Simulation summary

formula; space group; method; remark; formation energy [eV per atom]; measured
NbW₂MoSe₈; P-6m2; PBE+D3(BJ); -; -0.65; -
BaPbW2O8; I-4; PBE; doubtful: it includes the strain energy of another functional's geometry; -2.28; -
SnGe₂S₃; P3m1; SevenNet-l3i5 (machine-learned potential); doubtful: it relaxed to a cell whose proportions differ from the given one's by over 8%; -0.28; -
Hf₄CN₃; Cmmm; PBEsol; -; -1.77; -
YGaO₃; R32; r2SCAN; -; -2.82; -
NiTi₂S₂Se₂; C2/m; PW91; doubtful: it includes the strain energy of another functional's geometry; -1.05; -
Li₃LaPAs; P3m1; PW91; doubtful: it includes the strain energy of another functional's geometry; -1.05; -
NaBiRu₂O₆; Cmm2; WC; doubtful: it includes the strain energy of another functional's geometry; -1.16; -
BaCrNO₅; Cm; PBE+U; -; -1.90; -
BaLaAl₂Ge₂; Pmm2; r2SCAN; doubtful: it includes the strain energy of another functional's geometry; -0.63; -
KMnF3; Imma; PBE+U; -; -3.04; -
TaWS₄; Cm; PBE+D3(BJ); -; -1.07; -
ordered Sn₀.₅Ge₀.₅; P6₃/mmc; PBEsol; -; 0.14; -
AuAg; Fd-3m; PET-OMat-S (machine-learned potential); -; -0.05; Ag0.5Au0.5 (alloy, Fm-3m): formation enthalpy = -0.95 kcal/mol (solid solution)
B2 TiPd; Pm-3m; PBE; -; -0.47; -
CuZn2O3; C2; SevenNet-l3i5 (machine-learned potential); -; -1.04; -